DFT results

Task: estimate the detailed balance with unit sticking on r2SCAN+rVV10//rev-vdW-DF2 result for CH3F(ads) on Al3Ti(110) with Al termination (remark: the same calculation in rev-vdW-DF2 missed its lab check on binding energies).
Answer: log10 of the rate constant for desorption in s⁻¹ at 200 °C 11.9, log10 of the rate constant for desorption in s⁻¹ at 300 °C 12.2 and log10 of the rate constant for desorption in s⁻¹ at 400 °C 12.4

Task: estimate the B2GP-PLYP-D3(BJ)//ωB97X-D3(BJ) result for the gas-phase ion-pair dissociation e⁻ + SeF5 → SeF4⁺ + F⁻ + e⁻ (remark: not checked against measurements).
Answer: thermochemical threshold at 0 K 10.27 eV

Task: estimate the HSE06 on r2SCAN geometries result for an O atom (bonded to 2 In and 2 Ga at 1.89 to 2.36 Å) in amorphous multicomponent oxide with In, Ga and Zn cations in a mole ratio of 2:2:1 (no defects, quench #2) (remark: such values missed their lab check; a learned potential made the glass; the sign means little, as η is near 1).
Answer: ¹⁷O quadrupolar coupling constant C_Q 3.03 MHz

Task: estimate the r2SCAN+rVV10 result for the SiH4/m-ZrO2(-111) adsorption system, fluorinated surface with 18.0 fluorine atoms/nm² (molecular adsorbate, areal density 0.75 nm⁻²) (remark: the surface is metastable, as it has a lower form).
Answer: shortest bond from adsorbate H to surface Zr 2.45 Å and largest-magnitude change in Si-H bond length on adsorption (signed) 0.016 Å

Q: What does r2SCAN+rVV10 give for monoclinic (P21/c) ZrO2 with Fe on 18.8% of the cation sites and compensating vacancies on 4.69% of the O sites (stress-free, one quasi-random Zr26Fe6O61 cell) (remark: an electronic state is unsure)?
A: The CN_eff(Fe) is 5.0, the average bond distance of Fe to its bonded neighbors is 1.997 Å, the CN_eff(Zr) is 6.5, the average bond distance of Zr to its bonded neighbors is 2.129 Å, the CN_eff(O) is 3.3 and the average bond distance of O to its bonded neighbors is 2.106 Å.

Task: estimate the r2SCAN+rVV10 result for the reaction AsH3(g) → AsH2* + H* (dissociative adsorption) at the two atoms of one dimer (bare Ge and bare Ge) on 2×1-reconstructed Ge(001), otherwise H-terminated (slab model with a 2.56 nm² lateral cell).
Answer: ΔZPE‡ (transition state minus adsorbed state) -0.09 eV, zero-point vibrational contribution to the energy of the activated complex, relative to the separated reactants -0.03 eV, zero-point energy correction to the adsorption energy before reaction 0.06 eV and ZPE correction to the reaction energy, separated reactants → product 0.04 eV

Task: estimate the harmonic transition-state theory on rev-vdW-DF2 result for CH3(ads) → CH2(ads) + H(ads) on the Rh(211) surface (remark: this method missed its lab check on barriers).
Answer: lg(k_fwd/s⁻¹) at 200 °C 9.6, lg(k_fwd/s⁻¹) at 300 °C 10.2, lg(k_fwd/s⁻¹) at 400 °C 10.6 and log10 of the reverse reaction rate per site in s⁻¹ at unit coverages and 300 °C 8.7

Task: estimate the DFT (PBEsol) result for GaN (wurtzite), Zn content 25% and Zr content 25% of cation sites (zero pressure, one Ga24Zn12Zr12N48 SQS) (remark: not checked against measurements).
Answer: longitudinal sound velocity v33^D 6.17 km s⁻¹

Q: What does RPBE + defect scattering theory give for a substitutional I dopant in Nb (Im-3m)?
A: The residual resistivity increase per at.% of defects, dilute limit is 5.97 μΩ cm per at.%.

Task: estimate the DFT (r2SCAN) result for an O atom (bonded to 4 In; 3.09 Å from the defect) at interstitial H (charge -1; as H on metal; nearest metals Ga at 1.7 Å, In at 1.7 Å, Ga at 2.6 Å, In at 2.9 Å and In at 3.4 Å) in amorphous indium gallium oxide with an atomic In:Ga ratio of 3:1 (remark: not checked against measurements; a learned potential made the glass; usually not the lowest form at this charge; includes a lasting rearrangement of the glass; without the cell's charged background, about 0.2 eV higher per unit of positive charge; with the core hole its sign may differ).
Answer: O 1s binding energy shift in the initial-state approximation, relative to the O mean in the pristine film 0.38 eV and O 1s binding energy shift in the initial-state approximation, relative to the same atom without the defect -0.15 eV

Q: What does r2SCAN + T-matrix and Boltzmann transport give for C on Al's site in α-Al2O3 (R-3c) (neutral, 1 unpaired electron, C relaxed off the site, 1e20 defects/cm³, 300 K, relaxation-time approximation) (remark: this method missed its lab check; leaves out scattering by the defect's spin or reorientation)?
A: The phonon frequency at 50% cumulative lattice thermal conductivity is 4.3 THz and the mean free path below which phonons carry 50% of the heat is 66 nm.

Q: What does ωB97X-D3(BJ) give for the transition state of the gas-phase silylation GeCl4 + SiH2Cl2 → GeCl3SiHCl2 + HCl (singlet path)?
A: The H-Cl distance (forming bond) is 1.68 Å and the Mayer bond order of the forming H-Cl bond is 0.33.

Q: What does harmonic transition-state theory on RPBE//rev-vdW-DF2 give for the elementary step *RhCl(PF3)2 + *SiCl3 → *Rh(PF3)2 + *SiCl4 on the Si-terminated RhSi(011) surface (MnP structure, b < a < c) (remark: further bonds break past the saddle)?
A: The log10 of the forward reaction rate per site in s⁻¹ at unit coverages and 200 °C is -0.3, the log10 of the forward reaction rate per site in s⁻¹ at unit coverages and 300 °C is 2.0, the log10 of the forward reaction rate per site in s⁻¹ at unit coverages and 400 °C is 3.7 and the log10 of the reverse reaction rate per site in s⁻¹ at unit coverages and 300 °C is 6.5.

Q: What does transition-state theory on r2SCAN+rVV10 give for the reaction CF3COOH → O2CCF3* + H* on clean Cu(111) surface (at a gas pressure of 10 Pa, in a 0.88 nm² simulation cell) (remark: this method missed its lab check on sticking probabilities)?
A: The Arrhenius activation energy referenced to the adsorbed state at 250 °C is 0.33 eV, the log10(ν / s⁻¹) of the reaction out of the adsorbed state at 250 °C is 13.0, the log10 of the surface reaction rate constant relative to the adsorbed state, k in s⁻¹, T = 250 °C is 9.8, the log10 of the reverse rate constant in s⁻¹ at 250 °C is 2.8 and the base-10 logarithm of the reactive sticking coefficient, 250 °C is -2.1.

Task: estimate the RPBE on r2SCAN+rVV10 geometries result for a shorted capacitor of wurtzite Al0.67Sc0.33N (0001) between Al-ended RuAl(001) electrodes (8 cation planes thick, ordered alloy with zigzag chains of the rarer cation, CsCl-type RuAl strained to fit the film, abrupt single-domain model) (remark: the same calculation in r2SCAN+rVV10 missed its lab check; the electrode is strained by up to 5.5%; includes any change in the interface's bonding).
Answer: ΔφBn on switching P from pointing toward the electrode to pointing away from it -0.05 eV

Task: estimate the r2SCAN+rVV10//rev-vdW-DF2 result for the reaction Ir(CH2CHCH2)2(CH2CHCH)* → Ir(CH2CHCH2)2* + CH2CHCH* on Al/Ir-terminated IrAl(110) (remark: the same calculation in rev-vdW-DF2 missed its lab check).
Answer: ETS − EIS, with the adsorbed reactant as initial state 0.65 eV